With HSE06 hybrid DFT, we obtain for Mg on Ga's site next to a vacancy of N in wurtzite GaN in P63mc (charge +1, spin 1/2, about Cs symmetry, nucleus: Ga with 4 N at 1.93 to 1.98 Å, 3.06 Å from the atom with the most spin, mean of 2 alike, the lower in isotropic coupling's size of 2 such) (remark: this charge is never the stable one) an e²qQ/h for ⁶⁹Ga of 10.9 MHz, an asymmetry parameter η of 0.51, a spin density integrated over the atom's Voronoi cell of 0.004 electrons, a local s-channel spin population (PAW-sphere projection) of 0.001 electrons, a p-projected spin magnetization within the atom's PAW sphere of 0.002 electrons and a d-orbital spin population in the atom's PAW sphere of 0.001 electrons.

Calculations on Fe_Ga in monoclinic gallium sesquioxide (charge +1, spin 2, on the Ga site with 6 O at a mean 2.00 Å, about C1 symmetry, nucleus: Ga with 6 O at 1.92 to 2.15 Å, 3.11 Å from the atom with the most spin) with HSE06 hybrid DFT (remark: the ground state is unsure) yield an e²qQ/h for ⁶⁹Ga of 11.6 MHz, an asymmetry parameter η of 0.56, a spin density integrated over the atom's Voronoi cell of 0.003 electrons, a local s-channel spin population (PAW-sphere projection) of 0.001 electrons and a p-projected spin magnetization within the atom's PAW sphere of 0.002 electrons.

With HSE06 hybrid DFT, we obtain for a Sn_Ga-N_O pair in indium gallium zinc oxide (InGaZnO₄) in P2/m, monoclinic (Ga and Zn ordered in rows, charge +1, spin 1/2, on the O site with 2 Ga and 2 Zn at a mean 2.03 Å, about C1 symmetry, nucleus: Ga with 4 O at 1.86 to 2.23 Å and 1 N at 1.92 Å, 1.92 Å from the atom with the most spin) an e²qQ/h for ⁶⁹Ga of 17.9 MHz, an asymmetry parameter η of 0.19, a spin density integrated over the atom's Voronoi cell of -0.008 electrons, a local s-channel spin population (PAW-sphere projection) of -0.006 electrons, a p-projected spin magnetization within the atom's PAW sphere of -0.009 electrons and a d-orbital spin population in the atom's PAW sphere of 0.003 electrons.